The (001) surface plane of RhAsS (P2₁3, cubic) (t_film = 11.5 Å) was studied in sX-LDA, where its computed bandgap energy equals 0.66 eV. In experiments on bulk RhAsS (phase not stated), the band gap is 1.2 eV.

Within HSE12s, Cs₂SrZn₂Se₄ (C2/m, monoclinic) is found to have a computed bandgap energy of 2.84 eV.

Within DFT (r2SCAN), Yb₂NbAsO₈ (I-4m2, tetragonal) (remark: 4f levels left out) is found to have a computed bandgap energy of 4.71 eV.

The (101) surface plane of Ba₅O₄ (I4/m, tetragonal) (t_film = 9.3 Å) was studied in r2SCAN+D3(BJ) (remark: doubtful: the gap is so narrow that the bands may be crossed or inverted), where its computed bandgap energy equals 0.02 eV.

Within hybrid DFT (HSE06), a (001) slab of Li₂CuSn₂ (~10 Å thick, outermost Li replaced by In) is found to have a computed bandgap energy of 0.00 eV.

Within HSEsol, CsRbSr₂Cl₆ (Cmmm, orthorhombic) is found to have a computed bandgap energy of 6.35 eV.

Cr₄FeIr₄ (Imm2, orthorhombic) was studied in DFT (r2SCAN), where its computed bandgap energy equals 0.00 eV.

Within HISS+SOC, the (100) surface plane of Mg₂LaZn₄ (I4/mmm, tetragonal) (t_film = 10.4 Å) is found to have a computed bandgap energy of 0.00 eV.